According to r2SCAN, aluminum tantalum oxide (AlTaO₄) (space group P2/c) (temperature: 300, grain: 20) has a fractional four-phonon contribution to the inverse lifetime of heat-carrying phonons at 300 K from Boltzmann transport theory at the r2SCAN level of 3 % and a phonon mean-free-path at a normalised accumulated thermal conductivity of 0.5 at 300 K (Peierls–Boltzmann equation, r²SCAN) of 48.5 nm.